Within PET-MAD-S 1.6 (machine-learned potential), a hafnium atom occupying a tantalum lattice site in Ta2Nb2MoP5 (P-6m2) (site fraction 1/6) is found to have a ΔE_sub of -0.61 eV.

TaPt8(1 1 0) (I4/mmm) (5.9 Å thick) was studied in DFT-HSE06 (remark: doubtful: it includes the strain energy of another functional's geometry), where its surface energy σ equals 1.83 J/m².